Simulation summary

In2O3 (Pnma) was studied in DFT-r2SCAN, where its E_form equals -1.6 eV atom⁻¹. Experiment gives In2O3 (bixbyite, Ia-3) a formation enthalpy of -926 kJ/mol.